Calculated properties

[SCAN+rVV10] ZrSe2 [R-3m]: volume = 26.5 Å³/atom